Simulation summary

* rhombohedral ScGeS3 in R-3, No. 148: perturbation theory for the Raman spectrum (r²SCAN, on rev-vdW-DF2's modes) scattering efficiency S of the strongest band at Raman shifts above 50 cm⁻¹ 4290.5 10⁻⁹ per cm and steradian, total Raman dS/dΩ (non-LO modes with ω > 50 cm⁻¹) 10280.4 10⁻⁹ per cm and steradian, fraction of the total integrated Raman intensity in the strongest peak 42 %
* orthorhombic Y2ZrTc intermetallic in Pnma, No. 62: PBEsol, quasi-harmonic to first order direction-averaged linear CTE at 300 K from PBEsol 7.2 ×10⁻⁶ K⁻¹, average linear thermal expansion coefficient from 300 to 1000 K calculated with PBEsol 7.5 ×10⁻⁶ K⁻¹, GGA-PBEsol mean Grüneisen coefficient at 300 K 0.95, thermal pressure coefficient αK_T at 300 K (PBEsol) 1.59 MPa/K
* tetragonal Be2SbI in I-42d, No. 122: DD-r²SCANH with spin-orbit coupling smallest vertical gap relative to the band gap Eg, both from DD-r2SCANH 0.11 eV
* MgSc2Se4 spinel: r²SCAN+rVV10, averaged at 300 K mean hole effective mass mh* 0.83 m_0
* orthorhombic PtCuIn3Sn intermetallic in Pmm2, No. 25: DFT-PBEsol theoretical energy gap 0.0 eV
* ScCrC2 in Pmmn: DFT-r2SCAN atomic volume 10 Å³ per atom
* cubic Sc2IrIn intermetallic in Fm-3m, No. 225: DFT-PBE theoretical energy gap 0.0 eV
* Zr2CoP in Pmmn: DFT-r2SCAN ρ 6.84 g/cm^3, decomposition energy (negative if stable) -5 meV atom⁻¹, cohesive energy Ec 5.85 eV/atom, total density of states (TDOS) at EF 0.52 per eV per atom